DFT results

1. Ag8In8AsTe7Se8 [C2]: HSEsol atomic volume 29.4 A^3/atom
2. Sc6As2S [C2/m], (310) surface: DFT (r2SCAN) (remark: on (310), with the saddle 0.01 eV below the gas) dissociative adsorption barrier of gas-phase H₂ (r2SCAN) 0 eV
3. CaLa₂SnN [P4/mmm], neutral N monovacancy (V_N): r2SCAN+rVV10 change in net spin moment caused by a single vacancy 0.00 μ_B
4. CuAu-ordered In₀.₅Ga₀.₅Sb [P-4m2]: DFT (r2SCAN) G-modulus 27 GPa, tensile modulus 69 GPa
5. Hf2Zr2N3 [R-3m], neutral N vacancy, N-rich: DFT (r2SCAN) E_f 3.66 eV
6. YAsS [Pnma]: r2SCAN+rVV10 bulk modulus 90 GPa
7. MoNiP₂(10-13) [P6₃/mmc]: DFT (r2SCAN) molecular H₂ adsorption energy (DFT, r2SCAN) -0.30 eV
8. Ag₂CdGeS₄ [I-4]: r2SCAN+rVV10 E_f -0.43 eV atom⁻¹
9. YNbN2 [Pnma]: DFT (r2SCAN) net spin moment 0.00 Bohr magnetons per atom
10. TiPtZn2 [Fm-3m]: DFT (LDA) atomic volume 13.7 A^3/atom
11. Rb₂CuTaS₄ [Fddd]: r2SCAN+rVV10 bulk modulus 23 GPa
12. BaCuScS₃ [Cmcm]: DFT (r2SCAN) G-modulus 39 GPa, tensile modulus 98 GPa
13. ErNiAl₂ [Cmcm], interstitial H (Hᵢ): DFT (r2SCAN) (remark: 4f moments left out) binding energy of a single interstitial H atom 0.29 eV, relaxation volume Ω_rel of an interstitial hydrogen atom 0.7 Å3, total magnetic moment of the cell with one extra H atom relative to the pristine cell 0.00 μ_B
14. Zn₃V₂TeO₁₀ [P2₁/c]: DFT (r2SCAN) E_f -1.97 eV atom⁻¹
15. B3 BeTe: DFT (r2SCAN) density 4.99 g/cm3, energy relative to competing phases -465 meV/atom, cohesive energy 3.50 eV atom⁻¹; vs experimental value: density 5.09 g/cm³ (zincblende, calculated (X-ray) density), cohesive energy 661 kJ/mol (heats of formation)
16. ZrMoN [P4/nmm], compare: mixture: DFT (LDA) V_LDA 12.94 A^3/atom, energy of formation ΔE_f (DFT-LDA) -1.403 eV atom⁻¹
17. SrAlGeH [P3m1]: hybrid DFT (HSE06) calculated band gap 1.21 eV
18. ordered GaAs₀.₂₅P₀.₇₅ [P-43m]: hybrid DFT (HSE06) calculated minimum direct band gap 1.95 eV, density 4.42 g/cm3, energy relative to competing phases 8 meV/atom
19. AlS [R-3m]: derived from HSE06, and from the study of self-trapping (r2SCAN+rVV10, with the carrier's self-interaction removed), with any spin-orbit correction calculated conduction band minimum relative to the small hole polaron level, with any spin-orbit correction to E_g 1.59 eV
20. CuC₂H₄SI [P4/n]: r2SCAN+rVV10 atomic volume 13.9 A^3/atom
21. CaRhZn₂ [Pnma]: DFT (r2SCAN) density 6.05 g/cm3, energy relative to competing phases 25 meV/atom, cohesive energy 3.08 eV atom⁻¹, total density of states (TDOS) at E_F 0.42 per eV per atom
22. ordered InAs₀.₅P₀.₅(110) [I-42d]: r2SCAN+rVV10 specific surface energy 0.76 J/m²
23. HgBeTe2 [I-42d], Ge on Te's site: r2SCAN+rVV10, against HSE06's band edges defect donor level below the conduction band edge 1.83 eV, defect acceptor level above the valence band edge 0.43 eV, ionisation energy of the defect's deepest level with respect to the closer band edge 0.77 eV
24. TeSe2 [C2]: r2SCAN+rVV10 E_f -0.01 eV atom⁻¹
25. BaPtSn₃ [I4mm], face: (0 0 1): a learned potential, on slabs that it relaxed and DFT didn't Wulff-averaged surface energy from slabs optimized by a machine learning interatomic potential without DFT relaxation 0.90 J/m², Wulff area fraction of the main facet family from slabs relaxed with a machine-learning potential but not with DFT 33 %, flatness of the Wulff construction from slabs optimized with a machine-learned interatomic potential and not with DFT 1, elongation of the equilibrium crystal shape from slabs relaxed with a machine-learned potential rather than DFT 1.08, sphericity Ψ of the Wulff construction from slabs optimized with a machine-learned interatomic potential and not with DFT 0.96, {001} contribution to the surface area of the equilibrium crystal shape (ECS), from slabs optimized with an ML potential rather than DFT 0.60 %
26. K₈Ag₈Bi₇ScCl₄₀ [P-1]: HSEsol calculated band gap with SOC 2.78 eV, density 3.48 g/cm3, energy relative to competing phases 16 meV/atom
27. Mg₃MnTe₄ [P-4m2]: DFT (r2SCAN) atomic volume 33.2 A^3/atom
28. LaPd₃O₄ [Pm-3n], neutral O monovacancy (V_O), O-rich: DFT (r2SCAN) E_f 2.75 eV
29. Mn₅Ge [Cmmm]: DFT (r2SCAN) average energy of a set of vacancies 1.44 eV
30. BaBi2S4 [P-6], (11-20) surface: r2SCAN+rVV10 (remark: may be polar) specific surface energy 0.68 J/m²
31. Cs₂NaSbCl₆ double perovskite [Fm-3m]: r2SCAN+rVV10 atomic volume 30.3 A^3/atom
32. Au6InAl2 [C2/c]: DFT (r2SCAN) atomic volume 18.4 A^3/atom